According to TASK, C_O near the a-HfO$_2$/a-In$_2$O$_3$ interface (at a depth of 6.4 Å in amorphous In$_2$O$_3$ from interface 1) (remark: one site in one model; one charge is only metastable; the glass itself may hold the carrier; includes a wider rearrangement of the stack; a lower state of another sort isn't counted; an unsure charge correction; the same calculation in HSE06 missed its lab check) has a Fermi level above the amorphous In$_2$O$_3$ VBM at which charge states +6 and +4 have equal formation energy of 2.24 eV.